Compound & Symmetry & System & Functional & Remark & Result & experimental value \\
\hline
alpha-HfNBr & - & sheet, 1 layer & HSE06@PBE & - & CBM depth below vacuum 3.4 eV & - \\
monoclinic Si$_8$GeC$_5$Sn$_2$ & Cm, monoclinic & - & MACE-MPA-0 (machine-learned potential) & - & atomic volume 16 Å³/atom & - \\
trigonal ordered ZrS$_{1.5}$Te$_{0.5}$ & P3m1, trigonal & under +3% of biaxial strain in the (0001) plane (on the ordered crystal's own axes) & LDA & doubtful: the average over energy may be far from the value at the Fermi level itself, and can even change the other way & mean density of states in a window of roughly ±0.4 eV centred on E$_F$ 0.528 states/eV per atom & - \\
monoclinic ordered Sn$_{0.5}$GeSi$_{1.5}$N$_4$ & C2, monoclinic & neutral Si$_\text{Ge}$ defect, 28-atom cell, from the pure elements & GGA-PBE & doubtful: it includes the strain energy of another functional's geometry & E$_f$ -2.4 eV & - \\
Zn$_4$PbGe$_3$O$_8$ & - & sheet & GGA-PBE & - & calculated energy band gap 1.8 eV & - \\
monoclinic VW$_2$Si$_6$ & C2/m, monoclinic & (010) face, 9.0 Å film & GGA-PBEsol & - & work function Φ 4.4 eV & - \\
tetragonal BaCdSbF & P4/nmm, tetragonal & (100) face, 7.0 Å film & HSE06@PBE & - & calculated direct gap E$_g$,dir 0.976 eV & - \\
WMo4 & C2/m & (100) surface, 19.4 Å film & EAM (force field) & - & surface energy γ 2.4 J/m^2 & - \\
SbTaSe$_4$ & - & sheet & RPBE & - & work function Φ 5.2 eV & - \\
monoclinic InGa$_4$AlN$_6$ & Cm, monoclinic & C$_\text{N}$ defect (site 3 of 4), 1 in 18 & GGA-PBE & - & a-axis length 5.646 angstrom; b-axis lattice constant 9.793 angstrom; cell length c 5.332 angstrom; average nearest-neighbor distance at the 4-coordinate dopant site 2.012 angstrom; relative change in volume per atom 0.689 % & - \\
marcasite-type OsSb$_2$ & - & Nb$_\text{Os}$ defect, 1 in 8 & GGA-PBEsol & doubtful: the moment doesn't fit the electron count, so bands are partly filled on this k-mesh & total spin magnetic moment of the cell 0.852 Bohr magnetons; maximum local spin moment 0.391 Bohr magnetons & - \\
TaS$_2$ & - & Br$_\text{S}$ defect in a sheet, under +1% of biaxial strain in its plane, 1 in 24 & GGA-PBEsol & - & mean density of states in a window of roughly ±0.4 eV centred on E$_F$ 0.537 states/eV per atom & - \\
orthorhombic CsAlSO & Imma, orthorhombic & - & LDA & - & formation energy -2.1 eV atom⁻¹ & - \\
orthorhombic Ni$_3$Sb & - & (100) face, 8.4 Å film & PET-OMat-S (machine-learned potential) & - & surface energy γ 1.2 J/m^2 & - \\
rhombohedral B$_2$AsSb & R3m, rhombohedral & P$_\text{As}$ defect, 1 in 16 & HSE06@PBE & - & calculated widest gap in the density of states around E$_F$ 1.264 eV; calculated E$_{gap}$ (HOMO-LUMO) 1.264 eV & - \\
LaRbS2 & R-3m, rhombohedral & neutral antisite La on the Rb sublattice, -2% biaxial strain in the (0001) plane, 28-atom supercell & GGA-PBEsol & - & maximum local spin moment 0.010 Bohr magnetons & - \\
monoclinic ordered Zr$_{0.5}$Ti$_{0.5}$O$_2$ & P2/c, monoclinic & - & GGA-PBE & - & ε(0) 30 & Zr0.5Ti0.5O2 (Pbcn): static permittivity 43.1 (ceramic, cation-disordered, at 8.25 GHz) \\
GaP & R-3m & neutral Ga-on-P antisite, under +0.75% of biaxial strain in the (0001) plane, 28-atom cell, Ga-rich & SCAN & doubtful: it includes the strain energy of another functional's geometry & E$_f$ 1.4 eV & - \\
B2 AlPd & Pm-3m, cubic & neutral Pd$_\text{Al}$ defect, 32-atom cell, Al-rich & SevenNet-0 (machine-learned potential) & - & E$_f$ 2.2 eV & - \\
InGa3Se3S & P3m1 & Sn substituting for Ga (site 1 of 3), 1 in 12 & LDA & - & calculated E$_{gap}$ (HOMO-LUMO) 0.000 eV & - \\
B11 ZrAg & P4/nmm & (100) surface, 8.6 Å film & LDA & doubtful: it includes the strain energy of another functional's geometry & surface energy γ 2.0 J/m^2 & - \\
orthorhombic ordered Ta$_{0.5}$Nb$_{0.5}$ & Cmmm, orthorhombic & - & GGA-PBEsol & - & atomic volume 18 Å³/atom & - \\
trigonal ordered Cd$_{0.75}$Zn$_{0.25}$Se$_{0.75}$Te$_{0.25}$ & P3m1, trigonal & Cl$_\text{Te}$ defect, 1 in 4 & GGA-PBEsol & - & ΔE$_{sub}$ 0.4 eV & - \\
GaN & - & (001) film, about 8 Å thick & HSE06@PBE & - & valence band maximum below the vacuum level 5.4 eV & - \\